{"compound": "TiCr2", "space_group": "Fd-3m, cubic", "method": "optB88-vdW", "energy of formation [eV/atom]": -0.11}
{"compound": "USbAsO6", "space_group": "Cm, monoclinic", "system": "SL with (m, n) = (1, 1)", "method": "mTASK", "calculated band gap [eV]": 1.86}
{"compound": "Sn4S4Se3Te", "space_group": "P3m1, trigonal", "method": "r2SCAN+D3(BJ)", "volume [Å³/atom]": 25.3}
{"compound": "TbYCuInC", "space_group": "Pmmm, orthorhombic", "system": "SL with (m, n) = (1, 1)", "method": "SevenNet-0 (machine-learned potential)", "bulk modulus [GPa]": 84}
{"compound": "K2FeRuO6", "space_group": "R-3m, rhombohedral", "system": "SL with (m, n) = (2, 2)", "method": "r²SCAN", "net moment [μB/atom]": 0.43}
{"compound": "RbCsKCu3P2", "space_group": "R-3m, rhombohedral", "system": "SL with (m, n) = (2, 2)", "method": "r²SCAN", "volume [Å³/atom]": 26.1}
{"compound": "FeCo2Pt2Pd3", "space_group": "P4/nmm, tetragonal", "system": "SL with (m, n) = (2, 2)", "method": "GGA-PBEsol", "density of states within about 0.4 eV of the Fermi level [states/eV per atom]": 1.075, "spin polarisation near the Fermi level [%]": -32.34, "largest spin moment on one atom [μB]": 2.950}
{"compound": "Ga2Se2S", "space_group": "I41md, tetragonal", "method": "GGA-PBEsol", "transverse speed of sound in a polycrystal [km/s]": 1.611, "elastic Debye temperature [K]": 178.5}
{"compound": "PdNi3Ge2", "space_group": "P4mm, tetragonal", "method": "PET-OMat-S (machine-learned potential)", "volume [Å³/atom]": 13.2}
{"compound": "Co4Ni4N", "space_group": "I4/mmm", "system": "1 + 1 superlattice", "method": "SevenNet-l3i5 (machine-learned potential)", "bulk modulus [GPa]": 299}
{"compound": "A15 V3Pd", "method": "r²SCAN", "energy of formation [eV/atom]": -0.14}
{"compound": "ScTi3P2", "space_group": "I4mm, tetragonal", "method": "OFR2", "density of states within about 0.4 eV of the Fermi level [states/eV per atom]": 0.782}
{"compound": "TaNi", "space_group": "Pmma, orthorhombic", "method": "MACE-MPA-0 (machine-learned potential)", "highest zone-centre vibration of the computed cell [cm⁻¹]": 206.3}
{"compound": "AgAuIn2", "space_group": "Pmc21, orthorhombic", "system": "SL with (m, n) = (1, 1)", "method": "r²SCAN", "density [g/cm³]": 10.36, "mean distance to the nearest neighbour [Å]": 2.825, "lattice constant a [Å]": 3.756, "lattice constant b [Å]": 6.483, "lattice constant c [Å]": 7.039, "mean distance from Au to its 8 nearest neighbours [Å]": 2.864}
{"compound": "ordered Hf0.5Ti0.5Te2", "space_group": "P2/m, monoclinic", "method": "vdW-DF-C09", "density of states within about 0.4 eV of the Fermi level [states/eV per atom]": 0.451}
{"compound": "MgHgCd2Se4", "space_group": "P2221", "system": "2 + 2 superlattice", "method": "GGA-PBEsol", "volume [Å³/atom]": 27.9}
{"compound": "ZnSiAsP", "space_group": "P-4, tetragonal", "system": "SL with (m, n) = (2, 2)", "method": "DD-r2SCANH", "calculated band gap [eV]": 1.87}
{"compound": "Mg3ZnSeSTe2", "space_group": "Pm, monoclinic", "system": "SL with (m, n) = (2, 2)", "method": "PET-MAD-S 1.6 (machine-learned potential)", "bulk modulus [GPa]": 45}
{"compound": "Ag4PtAu", "space_group": "P-3m1, trigonal", "system": "SL with (m, n) = (3, 3)", "method": "GGA-PBEsol", "density of states within about 0.4 eV of the Fermi level [states/eV per atom]": 0.310}
{"compound": "MoNi3Pd4", "space_group": "P-4m2", "method": "PET-OMat-S (machine-learned potential)", "energy of formation [eV/atom]": 0.01}
{"compound": "MgAuB4", "space_group": "P6/mmm", "system": "1 + 1 superlattice", "method": "PET-OMat-S (machine-learned potential)", "volume [Å³/atom]": 10.0}
{"compound": "NbRu2Zn", "space_group": "P4/mmm", "method": "PET-MAD-S 1.6 (machine-learned potential)", "elastic constant C44 [GPa]": 75.86, "highest zone-centre vibration of the computed cell [cm⁻¹]": 252.1, "Poisson's ratio (Hill average)": 0.299, "longitudinal speed of sound in a polycrystal [km/s]": 5.672, "transverse speed of sound in a polycrystal [km/s]": 3.035, "elastic Debye temperature [K]": 412.7}
{"compound": "VCr2", "space_group": "Fd-3m", "method": "r²SCAN", "energy of formation [eV/atom]": 0.23}
{"compound": "GdInO3", "space_group": "P3m1", "system": "1 + 1 superlattice", "method": "PBEsol+SOC", "largest spin moment on one atom [μB]": 6.730, "largest orbital moment on one atom, in size [μB]": 0.017}